DFT results

[PBEsol on HSE06 bands + spin-orbit coupling] ordered Sn₀.₅Ge₀.₂₅Si₀.₂₅ in P4̄m2, at 8 gigapascals (remark: doubtful): one-third of the trace of the electron mobility tensor at room temperature = 1239 cm2/V·s, in-plane (basal) electron mobility at room temperature = 823.8 cm2/V·s